Computed values

crystal; space group; case; theory; remark; result; experimental value
ScRhNi2; P4/mmm; on the lattice of ScRhPt2; HSE06; -; "density of states within about 0.2 eV of the Fermi energy 0.370 states/eV per atom; spin polarization around the Fermi energy -41.35 %; largest atomic spin magnetic moment 0.856 Bohr magnetons"; -
Cs2SeF2Cl4; I4/mmm; +2.25% uniaxial strain along [110], other dimensions held; PBEsol; without LO-TO splitting; ω_max(Γ) 450 cm-1; -
ScZrRuPt; F-43m; -; r2SCAN; -; ΔE_f -0.92 eV per atom; -
Ge3BiGaTe6; R3m; -; r2SCAN+SOC; doubtful: it includes the strain energy of another functional's geometry; ΔE_f -0.09 eV per atom; -
Ag4Ni; Fmmm; -; r2SCAN; -; average volume per atom 15.8 A^3/atom; -
Li2BeGeSe4; I-4; -; r2SCAN; -; "density 3.945 g/cm^3; average nearest-neighbor distance 2.335 Å; a 5.822 Å; c lattice constant 10.22 Å; mean Ge-site bond distance (CN = 4) 2.371 Å"; -
TaCr2; Fd-3m; +2% uniaxial strain along [111], other dimensions held; PET-OMAD-S (machine-learned potential); -; lowest zone-centre optic mode frequency (negative when imaginary) 137.4 cm-1; -
Nb2Ru; P-3m1; -; PBEsol; -; "density of states within about 0.2 eV of the Fermi energy 0.489 states/eV per atom; G_H 97.34 GPa; Young's modulus (Voigt–Reuss–Hill average) 256.7 GPa; elastic stiffness coefficient c11 356.8 GPa; elastic stiffness coefficient c12 163.9 GPa; elastic stiffness coefficient c13 184.7 GPa"; -
AgIn3As2S2; P-4m2; at 1.5 GPa; LDA; -; average volume per atom 24.9 A^3/atom; -
SrMoAsO6; P312; -; LAK; -; calculated band gap 0.00 eV; -
SrMgPd2Ga; I-4m2; -; PET-OMAD-S (machine-learned potential); -; lowest zone-centre optic mode frequency (negative when imaginary) 97.27 cm-1; -
ZrTaIr6; P4/mmm; -; WC; -; density of states within about 0.2 eV of the Fermi energy 0.504 states/eV per atom; -
CaAlGa3; I-4m2; -; r2SCAN+SOC; -; calculated band gap 0.00 eV; -
BeS; P-3m1; -; HSE06+BSE; -; "ground-state direct-exciton binding energy 0.645 eV; E_X (lowest bright state) 5.380 eV; refractive index n at 589 nm with electron-hole interaction 2.331"; -
SrZnWO5; C2/c; -; PET-OMat-S (machine-learned potential); -; average volume per atom 14.3 A^3/atom; -
BaVNiP2; I-4m2; -; PBEsol; -; "density of states within about 0.2 eV of the Fermi energy 0.452 states/eV per atom; spin polarization around the Fermi energy 49.28 %; largest atomic spin magnetic moment 0.865 Bohr magnetons"; -
Fr2BaCl4; I4/mmm; -; r2SCAN; -; lowest zone-centre optic mode frequency (negative when imaginary) -32.04 cm-1; -
Hg3STe2; Cmc21; -; Stillinger-Weber (force field); -; "G_H 16.02 GPa; Young's modulus (Voigt–Reuss–Hill average) 43.30 GPa; highest zone-center phonon frequency of the computed cell 334.8 cm-1; ν (Hill average) 0.351; longitudinal acoustic velocity (polycrystalline average) 2.943 km/s; speed of sound (shear waves, polycrystal) 1.410 km/s"; -
Ca2Pt3Si; R-3m; -; r2SCAN; -; "density 10.71 g/cm^3; average nearest-neighbor distance 2.700 Å; a 5.571 Å; c lattice constant 12.00 Å; mean Pt-site bond distance (CN = 12) 2.906 Å"; -
IrCuMg4; P4/mmm; -; HSE06; -; ΔE_f -0.06 eV per atom; -
Zr3TiAg2Cu2; I4mm; -; EAM (force field); -; "G_H 31.29 GPa; Young's modulus (Voigt–Reuss–Hill average) 85.51 GPa; highest zone-center phonon frequency of the computed cell 229.1 cm-1; alloy formation enthalpy from the P4mm parent compounds Ti2AgCu and Zr2AgCu -16.24 meV atom⁻¹; ν (Hill average) 0.366; longitudinal acoustic velocity (polycrystalline average) 4.401 km/s"; -
TiAuZnAl; Pmmm; on the lattice of TiAuZnGa; r2SCAN+SOC; -; "density of states within about 0.2 eV of the Fermi energy 0.498 states/eV per atom; mean Fermi velocity ⟨v_F⟩ 4.731 10⁵ m/s"; -
TiV2C2N; C2; -; RPA@r2SCAN; -; alloy formation enthalpy from the Immm parent compounds Ti3C2N and V3C2N 5.661 meV atom⁻¹; -
Ti4Cu; I4/m; -; AM05; doubtful: it includes the strain energy of another functional's geometry; ΔE_f 0.01 eV per atom; -
CsAgH2I4; I422; -; MS0; -; average electron effective mass 0.30 mₑ; -
AlNbO4; I-4m2; -1% biaxial strain in the (001) plane; r2SCAN; -; "a 3.765 Å; c lattice constant 9.572 Å; density 4.501 g/cm^3; average nearest-neighbor distance 1.921 Å; distance from aluminum to the closest atom in its first coordination shell 1.913 Å; distance from aluminum to the furthest atom in its first coordination sphere 1.922 Å"; -
PtCoO2 delafossite; -; +2.4% biaxial strain in the (0001) plane; PET-MAD-S 1.6 (machine-learned potential); without LO-TO splitting; ω_max(Γ) 703 cm-1; unstrained PtCoO2 (delafossite, R-3m): highest zone-centre phonon = 728 cm⁻¹ (A1g, highest of Raman-active modes only, Raman scattering)
RbAgZnSe2; Cmme; -; PBEsol; doubtful; reciprocal of the direction-averaged inverse hole effective mass 0.515 mₑ; -
Zr3Pd4BiAs3; I222; -; HSE06; -; "reciprocal of the direction-averaged inverse hole effective mass 0.306 mₑ; alloy formation enthalpy from the I-42m parent compounds Zr3Pd4As4 and Zr3Pd4Bi4 23.88 meV atom⁻¹"; -
GeSSe; P3m1; -; rVV10; -; ΔE_f -0.17 eV per atom; -
CaLaPdZn; F-43m; -; PBEsol; -; average volume per atom 23.3 A^3/atom; -
Cs2PdBr3Cl; Amm2; -; PBEsol; -; "speed of sound (shear waves, polycrystal) 1.238 km/s; Debye temperature from elastic constants 120.3 K"; -